DFT results

When LiGeSbTe3 (space group P3m1, No. 156) is calculated with HSE06, the theoretical Eg is 1.1 eV. We ran r2SCAN on Sn4S5 (tin sulfide) (space group I4/m, No. 87) and found that its bulk modulus K is 50 GPa. When BiMnO(AsO4) (space group P-1, No. 2) is calculated with r2SCAN+U, the heat of formation is -1.7 eV per atom. We ran r2SCAN on the (111) surface of CaRu2GeN (space group Cmcm) and found that its surface energy is 1.5 J/m². When tetragonal Sr8Fe8O23 is calculated with HSE06, the calculated density is 5.52 g/cm^3 and the energy above the convex hull of competing phases is 29 meV per atom. We ran r2SCAN on the (210) surface plane of CaGaAs (calcium gallium arsenide) (space group Pnma, No. 62) and found that its work function is 3.6 eV. When ordered GeSe0.5S0.5 (space group P2_1/m, No. 11) is calculated with r2SCAN+rVV10, the bulk modulus K is 30 GPa. When Ag2CdGeS4 (space group Pmn2_1, No. 31) is calculated with DD-RSH-CAM with spin-orbit coupling, the theoretical Eg^dir − Eg (DD-RSH-CAM) is 0.00 eV. We ran r2SCAN on Mn3NiP2 (manganese nickel phosphide) (space group Pmc2_1, No. 26) and found that its maximum atomic magnetic moment μ_max is 3.69 μB, its magnetization is 0.77 T, its magnitude of the spin polarization at the Fermi level is 65 % and its energy gain of the FM state over the most stable alternative spin configuration is -79 meV per magnetic atom. When chalcopyrite BeSnP2 is calculated with AFQMC on cohesion (with the RPA's size correction), the E_coh (AFQMC) is 3.82 eV per atom and the ratio of the correlation contribution to the total cohesive energy is 44.6 %. We ran r2SCAN on Ti3Pd5 intermetallic (space group P4/mmm, No. 123) and found that its calculated density is 9.14 g/cm^3, its energy above the convex hull of competing phases is -2 meV per atom, its crystal binding energy relative to isolated atoms is 4.95 eV per atom and its electronic DOS g(EF) is 0.57 per eV per atom. We ran r2SCAN on Ge(TeO3)2 (space group P2_1/c, No. 14) and found that its magnetic moment is 0.0 μB per atom. When the SiI2Br(210) surface (space group Pnma, No. 62) is calculated with r2SCAN+rVV10, the ionization potential (IP) is 6.5 eV. We ran r2SCAN on Ni4Au2Si7 (nickel gold silicide) (space group C2/m, No. 12) and found that its magnetic moment is 0.0 μB per atom. We ran r2SCAN on K2Se3 (potassium selenide) (space group Cmc2_1, No. 36) and found that its heat of formation is -1.0 eV per atom. We ran r2SCAN on the (010) surface of BiInS2 (space group Cmcm) and found that its surface energy is 0.2 J/m².